Al₂Ag₂TeSe₃ (C2, no. 5), hole carriers | HSE06 + SOC | Seebeck coefficient at 300 K and a carrier concentration of 1e+18 cm⁻³ 472 μV K⁻¹ | Seebeck coefficient at 300 K and a carrier concentration of 1e+19 cm⁻³ 285 μV K⁻¹ | Seebeck coefficient at 300 K and a carrier concentration of 1e+20 cm⁻³ 152 μV K⁻¹ | Seebeck coefficient at 300 K and a carrier concentration of 1e+21 cm⁻³ 82 μV K⁻¹
Rh2O3(II)-type In₂O₃, hole carriers | r²SCAN + SOC (remark: The undoped crystal's own electrons and holes change the coefficient by 10 μV/K or more up to 10¹⁸ per cm³ at 900 K, and the second set's often at heavier doping and lower temperature too. Those values hang on the gap, and on giving electrons and holes the same relaxation time. r2SCAN usually makes a gap too narrow. HSE06 gives these bands a gap of 2.48 eV; The holes are so heavy that they may hop rather than move in bands, which the calculation assumes) | Seebeck coefficient at 300 K and a carrier concentration of 1e+18 cm⁻³ 818 μV K⁻¹ | Seebeck coefficient at 300 K and a carrier concentration of 1e+19 cm⁻³ 620 μV K⁻¹ | Seebeck coefficient at 300 K and a carrier concentration of 1e+20 cm⁻³ 423 μV K⁻¹ | Seebeck coefficient at 300 K and a carrier concentration of 1e+21 cm⁻³ 235 μV K⁻¹
TmP₅ (P2₁/m, no. 11), conduction-band electrons | r²SCAN + SOC (remark: The undoped crystal's own electrons and holes change the coefficient by 10 μV/K or more up to 10¹⁹ per cm³ at 600 K and up to 10¹⁹ at 900 K, and the second set's often at heavier doping and lower temperature too. Those values hang on the gap, and on giving electrons and holes the same relaxation time. r2SCAN usually makes a gap too narrow. In the DFT code and without spin-orbit coupling, HSE06 gives these bands a gap of 0.69 eV) | Seebeck coefficient at 300 K and a carrier concentration of 1e+18 cm⁻³ -436 μV K⁻¹ | Seebeck coefficient at 300 K and a carrier concentration of 1e+19 cm⁻³ -242 μV K⁻¹ | Seebeck coefficient at 300 K and a carrier concentration of 1e+20 cm⁻³ -77 μV K⁻¹
InS (P6₃/mmc, no. 194), conduction-band electrons | HSE06 + SOC | Seebeck coefficient at 300 K and a carrier concentration of 1e+18 cm⁻³ -280 μV K⁻¹ | Seebeck coefficient at 300 K and a carrier concentration of 1e+19 cm⁻³ -111 μV K⁻¹ | Seebeck coefficient at 300 K and a carrier concentration of 1e+20 cm⁻³ -33 μV K⁻¹